1. α-cristobalite SiO2(101) with 4.9 Q³ silanols/nm², C atom (in a molecule with no bond to the surface; bonded to 2 H, O and C; one of 4 alike) of intact adsorbed Si(OEt)4, adsorption density 0.61 nm⁻²: r²SCAN+rVV10 shortest C-H bond distance 1.09 angstrom, length of the longest carbon–hydrogen bond 1.10 angstrom, bond distance R(C–O) 1.45 angstrom, d(C–C) 1.51 angstrom, vertical position with respect to the top non-H surface atom prior to adsorption 2.5 angstrom
2. gaseous (3-dimethylaminopropyl)dimethylindium (InMe2(dmp)), C atom (bonded to 3 H and N; one of 2 alike), single molecule in vacuum: r²SCAN+rVV10 shortest C-H bond distance 1.09 angstrom, length of the longest carbon–hydrogen bond 1.10 angstrom, bond distance R(C–N) 1.47 angstrom
3. pristine NiAl (110) facet, C atom (bonded to 3 H and N; one of 8 alike) of intact adsorbed Hf(NMe2)4, adsorption density 1.08 nm⁻²: r²SCAN+rVV10 shortest C-H bond distance 1.09 angstrom, length of the longest carbon–hydrogen bond 1.10 angstrom, bond distance R(C–N) 1.47 angstrom, vertical position with respect to the top non-H surface atom prior to adsorption 3.0 angstrom
4. bare Mo(110), C atom (bonded to 3 H and Hf, and to 3 Mo of the surface) of intact adsorbed HfCp2Me2, coverage 0.89 per nm²: r²SCAN+rVV10 (remark: partly dissociated, with a bond stretched by over 18%; at best metastable, as a reacted form is lower) shortest C-H bond distance 1.13 angstrom, length of the longest carbon–hydrogen bond 1.15 angstrom, bond distance R(C–Hf) 2.57 angstrom, length of the shortest bond from carbon to surface molybdenum 2.30 angstrom, distance from C to the farthest surface Mo atom bonded to it 2.49 angstrom, vertical position with respect to the top non-H surface atom prior to adsorption 1.8 angstrom
5. clean Si(100)-p(2×2) with buckled dimers, C atom (in C2H6N; bonded to 3 H and N; 1.7 Å above the adsorbate-free surface's top heavy atom) of reacted Sn(NMe2)4 (split into C6H18N3Sn (on Si) and C2H6N (on Si)), adsorption density 0.85 nm⁻²: r²SCAN+rVV10 (remark: other products may be lower) shortest C-H bond distance 1.09 angstrom, length of the longest carbon–hydrogen bond 1.10 angstrom, bond distance R(C–N) 1.45 angstrom
6. Ru(0001), with a quarter layer of O in hcp hollows (2×2), C atom (bonded to 3 H and Al; one of 2 alike) of intact adsorbed AlMe2Cl, coverage 0.99 per nm²: r²SCAN+rVV10 shortest C-H bond distance 1.09 angstrom, length of the longest carbon–hydrogen bond 1.10 angstrom, bond distance R(C–Al) 1.95 angstrom, vertical position with respect to the top non-H surface atom prior to adsorption 2.6 angstrom
7. bare (-111) surface of monoclinic ZrO2, C atom (in C2H6N; bonded to 3 H and N; one of 2 alike) of the adsorbed product of the step Hf(NMe2)4 → Hf(NMe2)3* + NMe2*, adsorption density 0.75 nm⁻²: r²SCAN+rVV10 (remark: the product may have lower forms) shortest C-H bond distance 1.09 angstrom, length of the longest carbon–hydrogen bond 1.10 angstrom, bond distance R(C–N) 1.45 angstrom, vertical position with respect to the top non-H surface atom prior to adsorption 2.1 angstrom
8. clean (0001)-oriented α-Al2O3 surface, C atom (in C9H24HfN3; bonded to 3 H and N; one of 3 alike) of the adsorbed product of the step Hf(NEtMe)4 → Hf(NEtMe)3* + NEtMe*, adsorption density 0.73 nm⁻²: r²SCAN+rVV10 (remark: the product may have lower forms) shortest C-H bond distance 1.09 angstrom, length of the longest carbon–hydrogen bond 1.10 angstrom, bond distance R(C–N) 1.48 angstrom, vertical position with respect to the top non-H surface atom prior to adsorption 2.9 angstrom
9. OH-terminated m-HfO2(-111) (terminal OH: 2.3 nm⁻², bridging OH: 2.3 nm⁻²), C atom (in C2H5Zn; bonded to 3 H and C) of the adsorbed product of the step O-H* + ZnEt2 → O-ZnEt* + C2H6, adsorption density 0.76 nm⁻²: r²SCAN+rVV10 (remark: the product may have lower forms) shortest C-H bond distance 1.09 angstrom, length of the longest carbon–hydrogen bond 1.10 angstrom, d(C–C) 1.54 angstrom, vertical position with respect to the top non-H surface atom prior to adsorption 1.5 angstrom
10. pristine C54 TiSi2(001), C atom (bonded to 3 H and N; one of 2 alike) of intact adsorbed SiMe3(NMe2), adsorption density 0.64 nm⁻²: r²SCAN+rVV10 (remark: the thin slab distorts; the surface is metastable, as it has a lower form; a bond of the surface opens) shortest C-H bond distance 1.09 angstrom, length of the longest carbon–hydrogen bond 1.10 angstrom, bond distance R(C–N) 1.49 angstrom, vertical position with respect to the top non-H surface atom prior to adsorption 3.1 angstrom
11. pristine TiN (100) facet, C atom (bonded to 3 H and C) of intact adsorbed MeCHO, adsorption density 0.86 nm⁻²: r²SCAN+rVV10 shortest C-H bond distance 1.09 angstrom, length of the longest carbon–hydrogen bond 1.10 angstrom, d(C–C) 1.51 angstrom, vertical position with respect to the top non-H surface atom prior to adsorption 2.9 angstrom
12. clean, dimerized Si0.5Ge0.5(100) with p(2x2) dimer buckling, C atom (in C2H6Al; bonded to 3 H and Al, and to Si of the surface) of reacted AlMe3 (split into C2H6Al (on Ge and Si) and CH3 (on Si)), adsorption density 0.82 nm⁻²: r²SCAN+rVV10 (remark: one random arrangement of the alloy; other products may be lower) shortest C-H bond distance 1.09 angstrom, length of the longest carbon–hydrogen bond 1.11 angstrom, bond distance R(C–Al) 2.28 angstrom, adsorbate–surface C–Si bond length 2.01 angstrom, vertical position with respect to the top non-H surface atom prior to adsorption 1.4 angstrom
13. clean Rh(111), C atom (bonded to 3 H and C; one of 2 alike) of intact adsorbed acetone, adsorption density 1.01 nm⁻²: r²SCAN+rVV10 shortest C-H bond distance 1.09 angstrom, length of the longest carbon–hydrogen bond 1.10 angstrom, d(C–C) 1.51 angstrom, vertical position with respect to the top non-H surface atom prior to adsorption 2.8 angstrom
14. clean amorphous InGaZnO4, C atom (bonded to 2 H and 2 C; one of 2 alike) of intact adsorbed Ru(EtCp)2, adsorption density 0.86 nm⁻²: r²SCAN+rVV10 (remark: one small patch, and a learned potential made the glass; a bond of the surface opens) shortest C-H bond distance 1.09 angstrom, length of the longest carbon–hydrogen bond 1.10 angstrom, smallest bonded C–C distance 1.50 angstrom, maximum bond distance r_max(C–C) 1.52 angstrom, vertical position with respect to the top non-H surface atom prior to adsorption 3.6 angstrom
15. gaseous trimethylamine (NMe3), C atom (bonded to 3 H and N; one of 3 alike), single molecule in vacuum: r²SCAN+rVV10 shortest C-H bond distance 1.09 angstrom, length of the longest carbon–hydrogen bond 1.11 angstrom, bond distance R(C–N) 1.45 angstrom
16. hydroxylated wurtzite ZnO(0001), with 5.6 bridging OH per nm², C atom (in C2H5Zn; bonded to 2 H, C and Zn) of the adsorbed product of the step O-H* + ZnEt2 → O-ZnEt* + C2H6, coverage 0.92 per nm²: r²SCAN+rVV10 (remark: the slab has an unscreened polarization field; the product may have lower forms) shortest C-H bond distance 1.09 angstrom, length of the longest carbon–hydrogen bond 1.10 angstrom, d(C–C) 1.53 angstrom, bond distance R(C–Zn) 1.96 angstrom, vertical position with respect to the top non-H surface atom prior to adsorption 2.4 angstrom
17. bare AlN(10-10), C atom (in CH3; bonded to 3 H, and to Al of the surface; one of 2 alike) of reacted InMe3 (split into CH3In (on N) and 2 × CH3 (on Al)), coverage 1.08 per nm²: r²SCAN+rVV10 (remark: other products may be lower) shortest C-H bond distance 1.09 angstrom, length of the longest carbon–hydrogen bond 1.10 angstrom, adsorbate–surface C–Al bond length 2.01 angstrom, vertical position with respect to the top non-H surface atom prior to adsorption 2.1 angstrom
18. distorted cubic TaN(100) without adsorbates, C atom (bonded to 3 H and Al, and to Ta of the surface; one of 2 alike) of intact adsorbed AlMe3, adsorption density 0.65 nm⁻²: r²SCAN+rVV10 (remark: the thin slab distorts; the surface is metastable, as it has a lower form) shortest C-H bond distance 1.09 angstrom, length of the longest carbon–hydrogen bond 1.10 angstrom, bond distance R(C–Al) 2.04 angstrom, adsorbate–surface C–Ta bond length 2.53 angstrom, vertical position with respect to the top non-H surface atom prior to adsorption 1.9 angstrom
19. clean Cu(111), C atom (in C2H5S; bonded to 3 H and C) of the adsorbed product of the step EtSH → SEt* + H* (EtSH dissociates at a bond to H), adsorption density 1.14 nm⁻²: r²SCAN+rVV10 (remark: the product may have lower forms) shortest C-H bond distance 1.09 angstrom, length of the longest carbon–hydrogen bond 1.10 angstrom, d(C–C) 1.51 angstrom, vertical position with respect to the top non-H surface atom prior to adsorption 3.4 angstrom
20. bare β-Si3N4(0001), C atom (in C3H9Si; bonded to 3 H and Si; C-Si 1.87 Å) of the adsorbed product of the step SiMe3(NMe2) → SiMe3* + NMe2*, coverage 0.67 per nm²: r²SCAN+rVV10 (remark: the surface is metastable, as it has a lower form; the product may have lower forms) shortest C-H bond distance 1.08 angstrom, length of the longest carbon–hydrogen bond 1.09 angstrom, vertical position with respect to the top non-H surface atom prior to adsorption 2.9 angstrom
21. gaseous (3-aminopropyl)triethoxysilane (APTES), C atom (bonded to 2 H, O and C; one of 3 alike), single molecule in vacuum: r²SCAN+rVV10 shortest C-H bond distance 1.09 angstrom, length of the longest carbon–hydrogen bond 1.10 angstrom, bond distance R(C–O) 1.43 angstrom, d(C–C) 1.51 angstrom
22. bare W(110), C atom (bonded to 3 H and Si; one of 2 alike) of intact adsorbed SiMe2(NMe2)2, coverage 0.88 per nm²: r²SCAN+rVV10 (remark: at best metastable, as a reacted form is lower) shortest C-H bond distance 1.09 angstrom, length of the longest carbon–hydrogen bond 1.10 angstrom, bond distance R(C–Si) 1.86 angstrom, vertical position with respect to the top non-H surface atom prior to adsorption 3.3 angstrom
23. hydroxylated β-Ga2O3(010), with 5.8 terminal OH and 5.8 bridging OH per nm², C atom (in C2H6Ga; bonded to 3 H and Ga; one of 2 alike) of the adsorbed product of the step O-H* + GaMe3 → O-GaMe2* + CH4, coverage 0.73 per nm²: r²SCAN+rVV10 (remark: the product may have lower forms) shortest C-H bond distance 1.09 angstrom, length of the longest carbon–hydrogen bond 1.10 angstrom, bond distance R(C–Ga) 1.96 angstrom, vertical position with respect to the top non-H surface atom prior to adsorption 0.6 angstrom
24. clean Co(0001), C atom (in C2H5; bonded to 3 H and C, and to Co of the surface) of reacted AlEt3 (split into C4H10Al (on Co) and C2H5 (on Co)), adsorption density 1.19 nm⁻²: r²SCAN+rVV10 (remark: other products may be lower) shortest C-H bond distance 1.09 angstrom, length of the longest carbon–hydrogen bond 1.13 angstrom, d(C–C) 1.53 angstrom, adsorbate–surface C–Co bond length 2.36 angstrom, vertical position with respect to the top non-H surface atom prior to adsorption 2.5 angstrom
25. gaseous tris(dimethylamido)aluminium dimer ([Al(NMe2)3]2), C atom (bonded to 3 H and N; C-N 1.44 Å; one of 8 alike), isolated molecule: r²SCAN+rVV10 shortest C-H bond distance 1.09 angstrom, length of the longest carbon–hydrogen bond 1.10 angstrom
26. gaseous N-methylmethanimine (MeNCH2), C atom (bonded to 3 H and N), single molecule in vacuum: r²SCAN+rVV10 shortest C-H bond distance 1.09 angstrom, length of the longest carbon–hydrogen bond 1.10 angstrom, bond distance R(C–N) 1.44 angstrom